DFT results

With r²SCAN, we obtain for the (010) face of Au<sub>2</sub>RhBa<sub>5</sub> (No. 55) (13.4-Å-thick slab) a density of states within about 0.2 eV of the Fermi level of 0.796 states/eV per atom.
Calculations on the (100) surface of RhPd3 (I4/mmm) (5.8 Å film) with r²SCAN yield a density of states within about 0.2 eV of the Fermi level of 1.255 states/eV per atom, a spin polarisation near the Fermi level of -35.77 % and a largest spin moment on one atom of 1.274 μB.
With HSE, we obtain for the (11-20) face of ZnAg<sub>4</sub>Mg<sub>2</sub>Ba (No. 166) (9.2-Å-thick slab) (remark: doubtful) a density of states within about 0.2 eV of the Fermi level of 0.382 states/eV per atom.
Calculations on a (110) film of RuPt3 (about 10 Å thick ({100} on the underlying cubic axes)) with HSE yield a density of states within about 0.2 eV of the Fermi level of 0.786 states/eV per atom.